Calculated properties

When Ga6Sr (No. 123) is calculated with DFT (PBEsol), the calculated band-gap energy is 0.00 eV.

When a bromine atom occupying a carbon lattice site in MAX-phase GaMo2C (1 of 8 replaced) is calculated with DFT (PBEsol), the density of states within about 0.4 eV of the Fermi energy is 0.566 states/eV per atom.

When Ni substituting for Co in Rh7Co (Fm-3m) (1 in 4) is calculated with SevenNet-l3i5 (machine-learned potential) (remark: not the ground state), the substitution energy is -0.02 eV.

Experiment gives bulk Mg2Si (Fm-3m) a band gap of 0.8 eV (approximate value). When anticotunnite magnesium silicide(0 0 1) (12.0 Å slab) is calculated with HSE06 hybrid DFT, the calculated band-gap energy is 0.00 eV.

When Al8Mo3 (No. 12) is calculated with r2SCAN meta-GGA, the lattice parameter a is 9.175 Å, the b lattice parameter is 3.631 Å, the unit-cell parameter c is 10.03 Å and the lattice parameter β (conventional cell) is 100.9 deg.

We ran r2SCAN meta-GGA on a neutral cobalt antisite on the boron site in Co3CeB2 (No. 191) (36-atom simulation cell, with respect to the elemental phases) and found that its energy of formation is 2.39 eV.

When GaAu2Zr(1 1 0) (No. 225) (4.6 Å slab) is calculated with r2SCAN meta-GGA, the mean NN distance is 2.796 Å, the slab thickness d between the centres of the outermost atoms is 2.819 Å and the shortest interatomic distance is 2.737 Å.

We ran HSE06 hybrid DFT on the (001) surface of Rb2Te5 (C2/m) (5.1 Å film) and found that its electron affinity (EA) is 2.47 eV.

We ran DFT (PBEsol) on the (11-20) surface of MoNiCu (P-6m2) (6.1 Å film) and found that its density of states within about 0.2 eV of the Fermi energy is 1.248 states/eV per atom.

When Nb4AlGeC2 (P-6m2) is calculated with rev-vdW-DF2, the density of states within about 0.4 eV of the Fermi energy is 0.428 states/eV per atom.

When TiScP (No. 129) is calculated with r2SCAN meta-GGA, the volume per atom is 16.6 Å³/atom.

When Ti2Ir2SiGe (Pmn21) is calculated with r2SCAN meta-GGA, the crystal density is 10.82 g/cm^3, the mean NN distance is 2.501 Å, the lattice parameter a is 3.895 Å, the b lattice parameter is 6.285 Å, the unit-cell parameter c is 7.280 Å and the average nearest-neighbor distance around Si (CN = 9) is 2.572 Å.

When In6AuNiPt4La6 (No. 189) is calculated with r2SCAN meta-GGA, the calculated band-gap energy is 0.00 eV.

We ran DFT (PBEsol) on Pt2CaGeSi(1 0 0) (No. 129) (12.7 Å slab) and found that its WF is 4.06 eV.

We ran HSE06 hybrid DFT on Sn4PtIrSr2 (No. 38) and found that its E_f is -0.71 eV/atom.

We ran r2SCAN meta-GGA on Au3BaSi(11-20) (No. 160) (13.5 Å slab) and found that its mean NN distance is 2.599 Å.

We ran r2SCAN meta-GGA on Ag3La2GaO6 (C2/m) and found that its volume per atom is 16.6 Å³/atom.

When Ga6VTi5(0 0 1) (No. 71) (5.8 Å slab) is calculated with r²SCAN+D3(BJ)-ATM, the density of states within about 0.2 eV of the Fermi energy is 0.987 states/eV per atom.

We ran DFT (PBEsol) on MgSbSe2Br (No. 12) and found that its volume per atom is 25.4 Å³/atom.

We ran MS2 on an antimony atom occupying a germanium lattice site (site 5 of 5) in germanium carbide (No. 156) (with 20% antimony) and found that its cell spin magnetic moment is 1 Bohr magnetons and its highest spin moment of any atom is 0.249 Bohr magnetons.

When TiV7O16 (P1) is calculated with HSE06 hybrid DFT (remark: doubtful: it includes the strain energy of another functional's geometry), the E_f is -2.66 eV/atom.

We ran r2SCAN meta-GGA on a neutral Nb interstitial in ZrNb2Al (P4/mmm) (32-atom cell, from the pure elements) and found that its energy of formation is 2.03 eV.

We ran HSE06 hybrid DFT on nickel pyrovanadate (No. 15) (remark: not the ground state) and found that its effective mass of electrons is 1.92 m_e.

We ran SevenNet-l3i5 (machine-learned potential) on an aluminum atom occupying a zinc lattice site in Zn4ScCa (No. 216) (1 of 16 replaced) and found that its substitution energy is -0.36 eV.